{"formula": "ZrNbO4", "sg": "R-3m", "case": "+2% strain along [0001], no Poisson relaxation", "xc": "r²SCAN", "average nearest-neighbor distance [Å]": 2.182, "minimum first-shell distance around O [Å]": 2.175, "d_max from O to its first coordination shell [Å]": 2.535}
{"formula": "Nb3MoRu2", "sg": "P4/mmm", "case": "under uniaxial strain of +0.75% in the [001] direction", "xc": "PBEsol", "R(589 nm) [%]": 66.38, "refractive index n (λ = 589 nm)": 4.133, "Im(ñ) at 589 nm": 4.777, "refractive index n (λ = 193 nm)": 0.915, "Im(ñ) at 193 nm": 3.085}
{"formula": "MgHg5Se2Te4", "sg": "P3m1", "xc": "HSEsol", "computed band-gap energy [eV]": 0.00}
{"formula": "ScInS2", "sg": "P-3m1", "xc": "PBEsol", "computed band-gap energy [eV]": 0.00}
{"formula": "Ta4RhNi", "sg": "I422", "case": "on the lattice of Ta4RhSn", "xc": "PBEsol", "bulk modulus [GPa]": 143}
{"formula": "C18H14O2Se2", "sg": "P-1", "case": "ε_biax = -1.5% in the (001) plane", "xc": "r2SCAN+D3(BJ)", "atomic volume [Å³ per atom]": 10.5}
{"formula": "Zn4O3S", "sg": "I-42m", "case": "under uniaxial strain of -0.8% in the [110] direction", "xc": "HSE06", "computed lowest direct bandgap [eV]": 2.281, "hole effective mass (harmonic mean over directions) [m₀]": 0.567, "ΔE vs. the undeformed cell [meV per atom]": 0.423, "uniaxial tensile stress (negative in compression) [GPa]": -0.986}
{"formula": "C6H18Si2Te", "sg": "C2/c", "xc": "r2SCAN+rVV10", "atomic volume [Å³ per atom]": 10.7}
{"formula": "CrTeBr", "sg": "C2/m", "xc": "r2SCAN+rVV10", "net magnetic moment μ [μ_B/atom]": 1.00}
{"formula": "ordered Cd0.4Zn0.6Se", "sg": "I-4m2", "case": "+3.6% (001) biaxial strain, out-of-plane dimension fixed", "xc": "Stillinger-Weber (force field)", "ΔE vs. the undeformed cell [meV per atom]": 27.75, "⟨σ∥⟩ (tension positive) [GPa]": 4.724}
{"formula": "Co4Pd", "sg": "R-3m", "case": "spins ferromagnetic", "xc": "optB88-vdW", "net magnetic moment μ [μ_B/atom]": 1.39}
{"formula": "orthorhombic NiGe", "case": "[010], [100] shear strain component = +1.5%", "xc": "PET-OMAD-S (machine-learned potential)", "ΔE vs. the undeformed cell [meV per atom]": 0.996, "τ_shear [GPa]": 1.640}